Simulation summary

PBEsol on HSE06 geometries predicts that a C–O defect pair (C<sub>Al</sub>–O<sub>i</sub>) in α-Al<sub>2</sub>O<sub>3</sub> (charge 0, spin 1/2, about C1 symmetry, nucleus: Al with 6 O at 1.82 to 2.05 Å, 1.82 Å from the atom with the most spin) (remark: this charge is never the stable one; the isotropic part lacks core polarization) has an isotropic ²⁷Al HFCC of -12.5 MHz and a ²⁷Al dipolar hyperfine coupling b (A<sub>∥</sub> = a<sub>iso</sub> + 2b) of 0.87 MHz.